Simulation summary

Task: estimate the HSE03 result for the (100) surface of GdCu2Ge2 [I4/mmm] (6.0 Å film).
Answer: DOS near E_F (about ±0.2 eV) 0.418 states/eV per atom, spin polarization around the Fermi energy 30.02 % and max. atomic spin moment m_s 7.297 μ_B

Q: What does TM give for MgMo2Si2 [P4/mbm]?
A: The DOS near E_F (about ±0.2 eV) is 0.186 states/eV per atom.